[HSE06] AgGaSe2O8 (C2/m), V substituting for Se, 1 in 8: computed largest eigenvalue gap in the neighborhood of the Fermi level = 2.616 eV, computed electronic gap between occupied and empty levels = 0.070 eV, total spin moment per cell = 1 Bohr magnetons, largest on-site spin moment = 0.400 Bohr magnetons
[r2SCAN+rVV10] B19 WIr: average DOS within approximately ±0.2 eV of the Fermi level = 0.590 states/eV per atom, avg. Fermi velocity vF = 5.997 10⁵ m/s